Calculations on Zr8Sn (I4/mmm) with HISS yield an electronic density of states near the Fermi level (within about 0.2 eV) of 0.817 states/eV per atom. Calculations on a (1 0 1)-oriented SrRuZnP surface (P4/nmm) (11.1 Å thick layer) with DFT (PBEsol) yield an electronic density of states near the Fermi level (within about 0.2 eV) of 0.497 states/eV per atom. With r2SCAN meta-GGA, we obtain for a (0 0 1)-oriented YAuSi surface (Pnma) (3.9 Å thick layer) (remark: doubtful) an electronic density of states near the Fermi level (within about 0.2 eV) of 0.514 states/eV per atom. With HSEsol+SOC, we obtain for a (10-10)-oriented NbAu2 surface (P6/mmm) (16.0 Å thick layer) an electronic density of states near the Fermi level (within about 0.2 eV) of 0.457 states/eV per atom. Calculations on a (0 0 1)-oriented Y5InTe4 surface (I4/m) (9.1 Å thick layer) with r2SCAN meta-GGA yield an electronic density of states near the Fermi level (within about 0.2 eV) of 0.374 states/eV per atom. With HSE06 hybrid DFT, we obtain for a (11-20) slab of YCuP (~8 Å thick, indexed on the ordered crystal's axes, outermost Cu replaced by Au) an electronic density of states near the Fermi level (within about 0.2 eV) of 0.329 states/eV per atom. With DFT (PBEsol), we obtain for a (1 1 1)-oriented Ti6Sn2O surface (Fm-3m) (9.5 Å thick layer) an electronic density of states near the Fermi level (within about 0.2 eV) of 1.386 states/eV per atom. With DFT (PBEsol), we obtain for the (001) surface of Y2FeC2 (C2/m) (5.6 Å film) an electronic density of states near the Fermi level (within about 0.2 eV) of 0.864 states/eV per atom, a near-E_F spin polarization of 2.76 % and a maximum spin magnetic moment on a single atom of 0.807 μ_B. With HSE06 hybrid DFT, we obtain for a (11-20)-oriented SnGe8C surface (R3m) (5.9 Å thick layer) an electronic density of states near the Fermi level (within about 0.2 eV) of 0.176 states/eV per atom. Calculations on a (1 0 1)-oriented Tb2O2Te surface (I4/mmm) (3.7 Å thick layer) with PBEsol+SOC yield an electronic density of states near the Fermi level (within about 0.2 eV) of 2.938 states/eV per atom, a maximum spin magnetic moment on a single atom of 5.706 μ_B and a maximum absolute local orbital moment of 1.866 μ_B. With BEEF-vdW, we obtain for a (0 1 0)-oriented Pd4CuSn surface (C2/m) (8.6 Å thick layer) an electronic density of states near the Fermi level (within about 0.2 eV) of 0.423 states/eV per atom. With r2SCAN meta-GGA, we obtain for a (0 1 0)-oriented YPd3Au4 surface (Immm) (10.3 Å thick layer) an electronic density of states near the Fermi level (within about 0.2 eV) of 0.324 states/eV per atom.